Simulation summary

Within r²SCAN (VASP), interstitial Fe at the extrinsic stacking fault on (111) in Ge in Fd-3m (charge 0, relative to its lowest site in the bulk) (remark: not checked against measurements; the reference site may not be converged) is found to have a segregation energy at a site with 6 germanium neighbours, 11.5 Å from the fault centre of 0.149 eV. Within HSE06 on r²SCAN geometries (VASP), substitutional As on the Si site at the (6,2) double Shockley stacking fault on the (0001) plane in SiC in #186 (4H, Zhdanov indices toward the Si-face, defect charge +1, vs. its bulk cubic site on the low-energy side of the polar SF) (remark: not checked against measurements; uncertain by about 0.01 eV from the potential step across the fault) is found to have a segregation energy E<sub>seg</sub> (negative if favorable) in locally cubic stacking, 0.9 Å from the fault center on the anion-face side of 0.087 eV, a site energy ΔE in a cubic stacking environment, 1.6 Å from the centre of the planar defect towards the cation-terminated face of 0.154 eV and a segregation energy E<sub>seg</sub> (negative if favorable) in locally cubic stacking, 3.5 Å from the fault center on the anion-face side of 0.020 eV. Within PBEsol on rescaled r²SCAN geometries (VASP), substitutional B on the Si site at the (111) extrinsic stacking fault in Si in #227 (charge state 0, carrier included as in heavily doped material, relative to the bulk site) (remark: not checked against measurements) is found to have a segregation energy in a cubic-stacked layer 1.2 Å from the fault centre of -0.039 eV and a segregation energy in a hexagonally stacked layer 2.0 Å from the fault centre of -0.011 eV. Iridium replacing ruthenium at the intrinsic stacking fault on the (111) plane in Ru in #225 (with respect to the same site in the bulk) was studied in PBEsol on rescaled r²SCAN geometries (VASP) (remark: not checked against measurements), where its segregation energy in a hexagonally stacked layer 1.1 Å from the fault centre equals 0.180 eV, its segregation energy in a cubic-stacked layer 3.2 Å from the fault centre equals 0.053 eV and its segregation energy in a cubic-stacked layer 5.4 Å from the fault centre equals -0.001 eV. Lithium replacing aluminum at the intrinsic stacking fault on the (111) plane in Al in #225 (with respect to the same site in the bulk) was studied in RPBE on rescaled r²SCAN geometries (VASP) (remark: not checked against measurements), where its segregation energy in a hexagonally stacked layer 1.2 Å from the fault centre equals 0.002 eV and its segregation energy in a cubic-stacked layer 3.5 Å from the fault centre equals -0.005 eV. Within r²SCAN (VASP), Bi_As at the (111) CTB in GaAs in #216 (rotation twin, q = 0, ΔE = E(defect at twin) − E(defect in bulk)) (remark: not checked against measurements) is found to have a site energy at 1.2 Å from the fault center toward the cation face (hexagonal stacking) of -0.030 eV, a segregation energy E<sub>seg</sub> (negative if favorable) in locally cubic stacking, 2.1 Å from the fault center on the anion-face side of -0.006 eV, a site energy ΔE in a cubic stacking environment, 4.5 Å from the centre of the planar defect towards the cation-terminated face of 0.001 eV and a segregation energy E<sub>seg</sub> (negative if favorable) in locally cubic stacking, 5.3 Å from the fault center on the anion-face side of 0.000 eV. Within PBEsol on rescaled r²SCAN geometries (VASP), interstitial N at the intrinsic stacking fault on (111) in Ag in Fm-3m (relative to its lowest site in the bulk) (remark: not checked against measurements) is found to have a segregation energy at a site with 6 silver neighbours, 0.0 Å from the fault centre of -0.216 eV. Within HSE06 on r²SCAN geometries (VASP), As on Ga's site at the antiphase boundary on (110) in GaP in F-43m (after sliding sideways from the ideal structure, charge 0, relative to its site in the bulk) (remark: not checked against measurements; the reference site may not be converged) is found to have a site energy at 0.9 Å from the fault center with 3 P and 1 Ga neighbors of -0.592 eV and a segregation energy at a site with 4 phosphorus neighbours, 2.9 Å from the fault centre of -0.297 eV. Within PBEsol on rescaled r²SCAN geometries (VASP), Y substituting for Ga at the (110) antiphase boundary in GaSb in #216 (charge state 0, relative to its bulk site) (remark: not checked against measurements) is found to have a site energy at 1.0 Å from the fault center with 1 Ga and 3 Sb neighbors of 0.546 eV and a segregation energy at a site with 4 antimony neighbours, 3.3 Å from the fault centre of -0.060 eV. Within r²SCAN (VASP), Tl_In at the (111) CTB in InP in #216 (rotation twin, q = 0, ΔE = E(defect at twin) − E(defect in bulk)) (remark: not checked against measurements) is found to have a segregation energy E<sub>seg</sub> (negative if favourable) in locally hexagonal stacking, 1.3 Å from the fault centre on the anion-face side of -0.001 eV, a site energy ΔE in a cubic stacking environment, 2.1 Å from the centre of the planar defect towards the cation-terminated face of 0.009 eV, a segregation energy E<sub>seg</sub> (negative if favorable) in locally cubic stacking, 4.7 Å from the fault center on the anion-face side of 0.001 eV and a site energy ΔE in a cubic stacking environment, 5.6 Å from the centre of the planar defect towards the cation-terminated face of 0.000 eV. Ga on Al's site at the intrinsic stacking fault on (111) in AlSb in F-43m (charge 0, relative to its site in the bulk) was studied in r²SCAN (VASP) (remark: not checked against measurements), where its site energy at 0.5 Å from the fault center toward the cation face (hexagonal stacking) equals 0.009 eV, its segregation energy E<sub>seg</sub> (negative if favourable) in locally hexagonal stacking, 3.1 Å from the fault centre on the anion-face side equals 0.004 eV, its site energy ΔE in a cubic stacking environment, 4.0 Å from the centre of the planar defect towards the cation-terminated face equals 0.005 eV and its site energy ΔE in a cubic stacking environment, 11.2 Å from the centre of the planar defect towards the cation-terminated face equals 0.000 eV.